Sc2RuAl(3 3 1) (Fm-3m, #225) by r2SCAN meta-GGA → work function Φ 3.40 eV
ZrSb2(1 1 2) (I4/mcm, #140) by GGA-PBEsol → work function Φ 4.32 eV
Pd6Ga2B (Fm-3m), (111) surface by GGA-PBEsol → work function Φ 5.11 eV
1T-PdTe2(0001) by r²SCAN+rVV10 → work function Φ 4.88 eV
Mn3As (Cmcm), (010) surface by r2SCAN meta-GGA → work function Φ 3.57 eV
HfW6O12(11-20) (R-3, #148) by r2SCAN meta-GGA → work function Φ 4.39 eV
Pd3Pb3Bi4(1 1 1) (Cmcm, #63) by r2SCAN meta-GGA → work function Φ 4.03 eV
Sc6Ta2C7 (C2/m), (221) surface by r2SCAN meta-GGA → work function Φ 3.86 eV